RPBE gives GeSi7C8 in P3m1 a hole eff. mass (directional harmonic avg.) of 0.610 mₑ.
LDA predicts that Ge2SSe in P1 has a hole eff. mass (directional harmonic avg.) of 0.389 mₑ, a maximum zone-centre phonon frequency ω_max of the modelled cell of 292.8 cm⁻¹ and a total energy with respect to the Pm-ordered phase of 0.070 meV/atom.
r2SCAN gives SrPbZr2O6 in I-42m (remark: doubtful) a hole eff. mass (directional harmonic avg.) of 1.786 mₑ.
PBE predicts that GeSi2O6 in C2 (-2% biaxial strain in the (001) plane) (remark: doubtful) has a hole eff. mass (directional harmonic avg.) of 3.785 mₑ.
r2SCAN+D4 gives RbLiClBr in R3m (remark: doubtful) a hole eff. mass (directional harmonic avg.) of 1.489 mₑ.
SCAN predicts that Cs3ScCl6 in Fm-3m (at the lattice parameters of Rb3ScCl6) (remark: doubtful) has a hole eff. mass (directional harmonic avg.) of 3.324 mₑ.
GFN1-xTB (tight binding) gives γ-copper(I) bromide (+2% (111) biaxial strain, out-of-plane dimension fixed) (remark: doubtful) a hole eff. mass (directional harmonic avg.) of 2.353 mₑ. Measurements on unstrained CuBr (F-43m) find a hole mass of 1.4 m_e.
PBEsol gives NaHNb2O6 in R3 a hole eff. mass (directional harmonic avg.) of 2.192 mₑ.
PBE gives Pb3Hf2SnO9 in P4/mmm a hole eff. mass (directional harmonic avg.) of 1.738 mₑ.
PBE gives magnesium silicon arsenide (MgSiAs2) in Pna21 a hole eff. mass (directional harmonic avg.) of 0.274 mₑ.
LDA gives Ba3HfTi2O9 in P4/mmm (remark: doubtful) a hole eff. mass (directional harmonic avg.) of 1.165 mₑ.
PBE predicts that brookite (titanium dioxide) (+1% equibiaxial strain in (001)) has a hole eff. mass (directional harmonic avg.) of 1.514 mₑ. As measured, unstrained TiO2 (anatase, I41/amd) has a hole mass of 0.8 m_e (298 K).
GLLB-SC gives Sn3SiO8 in Cmmm (+3% equibiaxial strain in (100)) a hole eff. mass (directional harmonic avg.) of 1.835 mₑ.
LDA gives β-BiI in C2/m (+0.5% uniaxial strain along [100]) a hole eff. mass (directional harmonic avg.) of 0.722 mₑ.
rev-vdW-DF2 gives WMoTe4 in P-6m2 (remark: doubtful) a hole eff. mass (directional harmonic avg.) of 1.444 mₑ.
PBE predicts that GeSi9 in I-4 (at the lattice parameters of SnSi9) has a hole eff. mass (directional harmonic avg.) of 0.196 mₑ.
mBJ gives CdZnS2 in P3m1 (+2.4% biaxial strain in the (10-10) plane) a hole eff. mass (directional harmonic avg.) of 0.839 mₑ.
PBEsol predicts that B-Nb2O5 in C2/c (+0.8% uniaxial strain along [010]) (remark: doubtful) has a hole eff. mass (directional harmonic avg.) of 2.657 mₑ.
SCAN predicts that La2BiAlO6 in P-6m2 has a hole eff. mass (directional harmonic avg.) of 1.054 mₑ.
LDA predicts that Al3As2Sb in P3m1 (+1% biaxial strain in the (0001) plane) has a hole eff. mass (directional harmonic avg.) of 0.276 mₑ, an elastic strain energy of 2.113 meV/atom and an average in-plane stress (tensile positive) of 1.436 GPa.
mBJ gives PbAl2TiO6 in I-42m a hole eff. mass (directional harmonic avg.) of 0.909 mₑ.
PBEsol predicts that cubic perovskite yttrium orthoaluminate in Pm-3m (P = 7.5 GPa) has a hole eff. mass (directional harmonic avg.) of 0.721 mₑ.
GLLB-SC gives Ge2STe in Cm (-2% biaxial strain in the (100) plane) a hole eff. mass (directional harmonic avg.) of 0.316 mₑ.
LDA predicts that aluminum fluoride (AlF3) in Pm-3m (+2% (001) biaxial strain, out-of-plane dimension fixed) (remark: doubtful) has a hole eff. mass (directional harmonic avg.) of 2.254 mₑ.
r2SCAN+rVV10 predicts that Ga3Al4As7 in R3m (R3m-ordered, unlike-pair fraction 29%) has a hole eff. mass (directional harmonic avg.) of 0.194 mₑ.
PBE predicts that Ga2Al3Sb5 in I-4m2 (P = 6 GPa) has a hole eff. mass (directional harmonic avg.) of 0.165 mₑ.
PBEsol predicts that β-GaAlO3 has a hole eff. mass (directional harmonic avg.) of 4.088 mₑ.
LDA gives InScZnO4 in R3m (remark: doubtful) a hole eff. mass (directional harmonic avg.) of 1.841 mₑ.
WC gives GeTi2O6 in C2 (remark: doubtful) a hole eff. mass (directional harmonic avg.) of 2.748 mₑ.
revTPSS predicts that KCaCO3F in P-6m2 (-2% equibiaxial strain in (0001)) (remark: doubtful) has a hole eff. mass (directional harmonic avg.) of 1.353 mₑ.
PW91 gives RbH8InN4 in P4/n (remark: doubtful) a hole eff. mass (directional harmonic avg.) of 3.249 mₑ.
LDA predicts that CdZnSSe in P3m1 has a hole eff. mass (directional harmonic avg.) of 0.221 mₑ.